Calculated properties

compound; case; theory; remark; result
Al vacancy near the interface of Si3N4 on the polar faces of Al0.25Ga0.75N; 3.2 Å into the Al0.25Ga0.75N from interface 1, the metal face, (0001), of Al0.25Ga0.75N against Si3N4, at a site bonded to 4 N; TASK; "one site in one model; a nearby site is lower; a lower state of another sort isn't counted; the defect moves or rebonds away from this site; the same calculation in HSE06 missed its lab check"; (-2/-3) charge transition level above the VBM of Al0.25Ga0.75N 1.74 eV
O on N's site with added H near the interface of Al2O3 on Al0.25Ga0.75N(0001); 3.6 Å into the Al0.25Ga0.75N from interface 1, the Ga face, (0001), of Al0.25Ga0.75N against Al2O3; TASK; "one site in one model; a metastable level in HSE06; the passivant doesn't stay bonded at the defect; the same calculation in HSE06 missed its lab check"; "(+2/+1) charge transition level above the VBM of Al0.25Ga0.75N 3.03 eV; (+1/0) charge transition level above the VBM of Al0.25Ga0.75N 0.60 eV"
N replacing O near the interface of SiO2 on the polar Al0.25Ga0.75N surfaces; 2.2 Å into the amorphous SiO2 from interface 1, the metal face, (0001), of Al0.25Ga0.75N against SiO2, at a site bonded to 2 Si; TASK; "one site in one model; one charge is only metastable; includes a wider rearrangement of the stack; the same calculation in HSE06 missed its lab check"; (-1/-2) charge transition level above the VBM of Al0.25Ga0.75N 4.56 eV